Calculated properties

| compound | space group | functional | result |
|---|---|---|---|
| CrNdOS | P4/nmm, no. 129 | DFT (r2SCAN) | decomposition energy ΔE_d (compound minus competing phases) 100 meV/atom |
| Pt4PdTiSc2 | P4/mmm, no. 123 | DFT (PBE) | decomposition energy ΔE_d (compound minus competing phases) 38 meV/atom |
| PO2 | Cm | r²SCAN+rVV10 | decomposition energy ΔE_d (compound minus competing phases) 40 meV/atom |
| TlSnSbSe3 | P63 | r²SCAN+rVV10 | decomposition energy ΔE_d (compound minus competing phases) 49 meV/atom |
| Cs3NiO6 | P-1, no. 2 | r²SCAN+U | decomposition energy ΔE_d (compound minus competing phases) 9 meV/atom |
| VNbCl4F2 | C2/m, no. 12 | r²SCAN+U | decomposition energy ΔE_d (compound minus competing phases) -16 meV/atom |
| Mn2OSe | I-42d, no. 122 | DFT (r2SCAN) | decomposition energy ΔE_d (compound minus competing phases) 19 meV/atom |
| Be3Fe | R-3m, no. 166 | DFT (r2SCAN) | decomposition energy ΔE_d (compound minus competing phases) 47 meV/atom; DOS at the Fermi level 0.19 per eV per atom |
| VPoCl6 | P-31m | r²SCAN+U | decomposition energy ΔE_d (compound minus competing phases) 57 meV/atom |
| Rh2VSi | I4/mmm | DFT (PBE) | decomposition energy ΔE_d (compound minus competing phases) 24 meV/atom |
| Ta2Ho3B10 | C2/m, no. 12 | DFT (PBE) | decomposition energy ΔE_d (compound minus competing phases) 20 meV/atom |
| Ti9O | C2/m, no. 12 | DFT (PBE) | decomposition energy ΔE_d (compound minus competing phases) 26 meV/atom |